First-principles data

Q: What does r2SCAN give for a Si dangling bond (backed by two Si and one Ge, a model of the Pb1 centre) with added H near the interface of SiO₂ on Si₀.₅Ge₀.₅(001) strained to the silicon lattice (located in Si₀.₅Ge₀.₅, interface 1 at a distance of 1.0 Å) (remark: one site in one model; shallow levels aren't counted; a lower structure may be missing)?
A: The charge state stable throughout the band gap of Si₀.₅Ge₀.₅ is 0.00 e.